A surface Zn atom (bonded to 3 O, and to O of the adsorbate; 1.4 Å below the adsorbate-free surface's top heavy atom) beside the adsorbed product of the step O-SnMe(NMe2)2* + H2O → O-SnMe(NMe2)(OH)* + HNMe2 (earlier: SnMe(NMe2)3 binds at O-H and loses NMe2 as HNMe2) on hydroxylated w-ZnO(0001) with a bridging OH coverage of 5.6 nm⁻² (θ = 0.92 nm⁻²) was studied in r2SCAN ΔSCF on r2SCAN+rVV10 geometries (remark: its lab check passed, but had no case like this; the slab has an unscreened polarization field; the product may have lower forms), where its Zn 2p3/2 core-level shift from the substrate line (final-state part only) equals 0.10 eV.